{"formula": "hexagonal HfNbN2", "sg": "P-6m2", "xc": "rev-vdW-DF2", "average DOS within approximately ±0.2 eV of the Fermi level [states/eV per atom]": 0.499, "Fermi velocity averaged over the Fermi surface [10⁵ m/s]": 5.469}
{"formula": "rhombohedral ordered Mg0.5Hg0.5S", "sg": "R3m", "case": "-3% biaxial strain in the (0001) plane", "xc": "vdW-DF-cx", "energy difference ΔE with respect to the unstrained lattice [meV atom⁻¹]": 11.90, "average in-plane stress (tensile positive) [GPa]": -2.554}